Calculated properties

Within HSE06 at r2SCAN's lattice, Al at the Y position in C-type yttrium(III) oxide (net charge +1, near-C2 geometry, strictly C1) is found to have a mean distance from Al to 4 O neighbours (for the defect's Al) of 1.857 Å.